Calculated properties

Crystal, System, Functional, Remark, O 1s BE shift (initial state only) vs. mean O BE of the defect-free film [eV], Initial-state oxygen 1s core-electron binding energy minus that of the same atom without the defect [eV]
amorphous ternary oxide containing indium and zinc in a mole ratio of 5 to 1, "O atom (bonded to 2 In and 2 Zn; 2.60 Å from the defect) at interstitial H (charge -1; as H on metal; nearest metals Zn at 1.7 Å, In at 2.0 Å, Zn at 2.5 Å, Zn at 3.2 Å and In at 3.3 Å)", r2SCAN meta-GGA, "not checked against measurements; a learned potential made the glass; usually not the lowest form at this charge; without the cell's charged background, about 0.2 eV higher per unit of positive charge; with the core hole its sign may differ", 0.05, -0.03
amorphous oxide with a metal composition of In:Ga:Zn = 5:1:6, "O atom (bonded to 1 In and 2 Zn; 3.80 Å from the defect) at interstitial H (charge +1; as a hydroxyl; nearest metals Zn at 2.4 Å, Zn at 2.4 Å, In at 2.6 Å, Ga at 2.7 Å and In at 2.9 Å)", r2SCAN meta-GGA, "not checked against measurements; a learned potential made the glass; without the cell's charged background, about 0.2 eV higher per unit of positive charge; with the core hole its sign may differ", -0.32, 0.22
amorphous oxide with a metal composition of In:Ga:Zn = 3:2:1, "O atom (bonded to 2 In and 1 Ga; 3.28 Å from the defect) at interstitial H (charge -1; as a hydroxyl; nearest metals Ga at 2.5 Å, In at 2.7 Å, In at 2.9 Å, In at 2.9 Å and In at 3.0 Å)", r2SCAN meta-GGA, "not checked against measurements; a learned potential made the glass; it may ionize in a larger cell; metals trap two of the electrons, and in HSE06 such forms are almost never as stable as charge +1; includes a lasting rearrangement of the glass; without the cell's charged background, about 0.2 eV higher per unit of positive charge; with the core hole its sign may differ", -0.35, -0.27
amorphous ternary oxide containing indium and zinc in a mole ratio of 1 to 5, "O atom (bonded to 1 In and 3 Zn; 3.20 Å from the defect) at interstitial H (charge +1; as a hydroxyl; nearest metals In at 2.5 Å, Zn at 2.5 Å, Zn at 2.6 Å, Zn at 2.8 Å and Zn at 2.8 Å)", r2SCAN meta-GGA, "not checked against measurements; a learned potential made the glass; includes a lasting rearrangement of the glass; without the cell's charged background, about 0.2 eV higher per unit of positive charge; with the core hole its sign may differ", 0.26, 0.68
amorphous form of In₂O₃, "O atom (bonded to 4 In; 3.06 Å from the defect) at an O vacancy (charge +2; the missing O was bonded to 3 In; nearest metals In at 2.3 Å, In at 2.3 Å, In at 2.6 Å, In at 3.0 Å and In at 3.5 Å)", r2SCAN meta-GGA, "not checked against measurements; a learned potential made the glass; includes a lasting rearrangement of the glass; without the cell's charged background, about 0.2 eV higher per unit of positive charge; with the core hole its sign may differ", 0.05, 0.05
amorphous In-Ga oxide (In:Ga = 1:2), "O atom (bonded to 2 In and 1 Ga; 2.76 Å from the defect) at interstitial H (charge -1; as H on metal; nearest metals In at 1.8 Å, Ga at 1.9 Å, Ga at 2.6 Å, In at 2.7 Å and Ga at 3.2 Å)", r2SCAN meta-GGA, "not checked against measurements; a learned potential made the glass; usually not the lowest form at this charge; without the cell's charged background, about 0.2 eV higher per unit of positive charge; with the core hole its sign may differ", -0.16, 0.01
amorphous ternary oxide containing indium and gallium in a mole ratio of 1 to 1, "O atom (bonded to 2 In and 2 Ga; to 1 In and 2 Ga without the defect; 3.18 Å from the defect) at an O vacancy (charge 0; the missing O was bonded to 3 In and 1 Ga; nearest metals Ga at 1.6 Å, In at 2.1 Å, In at 2.6 Å, In at 2.6 Å and Ga at 3.6 Å)", r2SCAN meta-GGA, not checked against measurements; a learned potential made the glass; with the core hole its sign may differ, 0.53, -0.12
amorphous ternary oxide containing indium and zinc in a mole ratio of 1 to 1, "O atom (bonded to 3 In and 1 Zn; 2.87 Å from the defect) at an O vacancy holding two H (charge +2; as one H on metal and a hydroxyl; the missing O was bonded to 3 In and 1 Zn; nearest metals Zn at 1.8 Å, In at 2.2 Å, In at 2.3 Å, In at 2.8 Å and In at 3.0 Å)", r2SCAN meta-GGA, "not checked against measurements; a learned potential made the glass; without the cell's charged background, about 0.2 eV higher per unit of positive charge; with the core hole its sign may differ", 0.46, 0.21
amorphous oxide with a metal composition of In:Ga:Zn = 1:1:2, "O atom (bonded to 2 In and 2 Zn; 2.83 Å from the defect) at an O vacancy holding one H (charge -1; as H on metal; the missing O was bonded to 1 Ga and 2 Zn; nearest metals Zn at 1.6 Å, Ga at 1.7 Å, Zn at 2.1 Å, Zn at 3.2 Å and Ga at 3.3 Å)", r2SCAN meta-GGA, "not checked against measurements; a learned potential made the glass; it may ionize in a larger cell; metals trap two of the electrons, and in HSE06 such forms are almost never as stable as charge +1; without the cell's charged background, about 0.2 eV higher per unit of positive charge; with the core hole its sign may differ", -0.23, -0.07
amorphous ternary oxide containing indium and zinc in a mole ratio of 2 to 1, "O atom (bonded to 3 In and 1 Zn; 3.44 Å from the defect) at an O vacancy (charge 0; the missing O was bonded to 4 In; nearest metals In at 1.4 Å, In at 2.0 Å, In at 2.4 Å, In at 2.8 Å and Zn at 3.7 Å)", r2SCAN meta-GGA, not checked against measurements; a learned potential made the glass; with the core hole its sign may differ, -0.16, 0.01
amorphous ternary oxide containing gallium and zinc in a mole ratio of 5 to 1, "O atom (bonded to 2 Ga; to 3 Ga without the defect; 2.40 Å from the defect) at an O vacancy holding one H (charge -1; as H on metal; the missing O was bonded to 3 Ga; nearest metals Ga at 1.8 Å, Ga at 1.8 Å, Ga at 2.5 Å, Ga at 3.4 Å and Ga at 3.7 Å)", r2SCAN meta-GGA, "not checked against measurements; a learned potential made the glass; metals trap two of the electrons; without the cell's charged background, about 0.2 eV higher per unit of positive charge; with the core hole its sign may differ", -1.10, -1.04
amorphous oxide with a metal composition of In:Ga:Zn = 4:1:1, "O atom (bonded to 3 In and 1 Ga; 3.15 Å from the defect) at an O vacancy (charge +2; the missing O was bonded to 2 In and 1 Ga; nearest metals In at 2.5 Å, Ga at 2.6 Å, In at 2.6 Å, In at 3.2 Å and In at 3.5 Å)", r2SCAN meta-GGA, "not checked against measurements; a learned potential made the glass; without the cell's charged background, about 0.2 eV higher per unit of positive charge; with the core hole its sign may differ", 0.54, 0.29
amorphous oxide with a metal composition of In:Ga:Zn = 1:2:1, "O atom (of a hydroxyl; neighbours Ga at 1.89 Å (which has 5 O), Ga at 2.05 Å (5 O); H at 1.001 Å; 1.0 Å from the defect) at interstitial H (charge +1; as a hydroxyl; nearest metals Ga at 2.4 Å, Ga at 2.4 Å, Zn at 2.6 Å, Zn at 2.7 Å and In at 2.8 Å)", r2SCAN meta-GGA, "not checked against measurements; a learned potential made the glass; without the cell's charged background, about 0.2 eV higher per unit of positive charge; with the core hole its sign may differ", 0.69, 1.06
amorphous ternary oxide containing indium and gallium in a mole ratio of 1 to 5, "O atom (bonded to 3 Ga; to 2 Ga without the defect; 3.96 Å from the defect) at interstitial H (charge +1; as a hydroxyl; nearest metals Ga at 2.4 Å, Ga at 2.5 Å, Ga at 2.9 Å, In at 3.0 Å and Ga at 3.1 Å)", r2SCAN meta-GGA, "not checked against measurements; a learned potential made the glass; includes a lasting rearrangement of the glass; without the cell's charged background, about 0.2 eV higher per unit of positive charge; with the core hole its sign may differ", 0.36, 1.02
amorphous In-Ga oxide (In:Ga = 2:1), "O atom (bonded to 2 In and 2 Ga; 3.38 Å from the defect) at an O vacancy holding one H (charge -1; as H on metal; the missing O was bonded to 4 In; nearest metals In at 2.0 Å, In at 2.2 Å, In at 2.4 Å, In at 2.6 Å and Ga at 3.4 Å)", r2SCAN meta-GGA, "not checked against measurements; a learned potential made the glass; it may ionize in a larger cell; metals trap two of the electrons, and in HSE06 such forms are almost never as stable as charge +1; includes a lasting rearrangement of the glass; without the cell's charged background, about 0.2 eV higher per unit of positive charge; with the core hole its sign may differ", 0.20, 0.15
amorphous InGaZnO4 of low density (4.75 g/cm³), "O atom (bonded to 2 In and 1 Ga; 3.39 Å from the defect) at an O vacancy (charge 0; the missing O was bonded to 2 In and 1 Ga; nearest metals Ga at 1.4 Å, In at 2.0 Å, In at 2.0 Å, Ga at 3.1 Å and Zn at 3.1 Å)", r2SCAN meta-GGA, not checked against measurements; a learned potential made the glass; with the core hole its sign may differ, -0.51, -0.03